First-principles data

- Ag at the Σ17 (530)[001] symmetric tilt grain boundary in bcc Mo, substituting on the most open Mo site, one solute atom per 0.87 nm²: r²SCAN (remark: this method missed its lab check) segregation energy ΔE_seg from a bulk Mo substitutional site (negative if bound) -0.81 eV
- t-phase HfO2 (P42/nmc) with 3.12% Mg (cation-site basis) and 1.56% compensating O vacancies (O-site basis), fully relaxed Hf31MgO63 supercell, one special quasi-random structure: r2SCAN+rVV10 (remark: not checked against measurements; the tetragonal cell is distorted, and is tetragonal only on average; the cell is held, and may deform if free) mean optical dielectric constant 4.69